Calculated properties

uncharged 180° domain wall in a CuInP2S6-type monolayer of CuGaP2S6, started between two rows of mobile ions, two walls per 2 cells by r²SCAN+rVV10 (remark: not checked against measurements; the wall may be at a saddle, and functionals differ widely) => domain-wall energy per unit length (negative when stripes are favoured) -8.00 meV/Å, max. polar off-centering between DWs divided by the monodomain value 1.01
uncharged 180° domain wall in an SnS-type monolayer of Sn2SSe (Sn and S above, Sn and Se below), started between two rows, two walls per 6 cells by r²SCAN+rVV10 (remark: not checked against measurements; the wall may be at a saddle, and functionals differ widely) => domain-wall energy per unit length (negative when stripes are favoured) 54.99 meV/Å, max. polar off-centering between DWs divided by the monodomain value 0.98
uncharged 180° domain wall in an SnS-type monolayer of Pb2SeTe (Pb and Se above, Pb and Te below), started on a row with a lower metal, two walls per 6 cells by r²SCAN+rVV10 (remark: not checked against measurements; the wall may be at a saddle, and functionals differ widely) => domain-wall energy per unit length (negative when stripes are favoured) 6.94 meV/Å, max. polar off-centering between DWs divided by the monodomain value 0.78